{"formula": "gaseous Hdmpd⁺", "case": "doublet, cation of: 2,4-dimethyl-1,3-pentadiene", "xc": "ωB97X-D3(BJ)", "Hirshfeld spin density on the CH2 group": 0.46, "lowest Hirshfeld spin population on one C atom that bears no H": 0.03, "highest Hirshfeld spin population on one C atom that bears no H": 0.24, "lowest Hirshfeld spin population among the CH3 groups": 0.01, "highest Hirshfeld spin density on any one CH3 group": 0.06, "Hirshfeld spin density on the CH group": 0.15}